Computed values

Ba2MgCu3As4 (space group P-4m2), neutral Va(As) defect (site 3 of 3), 30 atoms per supercell, pure elements as reference by PET-OMAD-S (machine-learned potential) -> formation energy E_f 2.81 eV
Cd3PCl3 (space group Pm), Zn(Cd) defect (site 2 of 3), 1/12 substitution by GGA-PBEsol -> substitution energy E_sub -0.17 eV
Sr2CaCu2 (space group P4/mbm), Y(Ca) defect, 1/6 substitution by HSE -> near-Fermi-level density of states (DOS, window half-width ≈ 0.4 eV) 0.567 states/eV per atom
WSi2C3 (space group Imm2) by GGA-PBEsol -> formation energy from the elements 0.27 eV atom⁻¹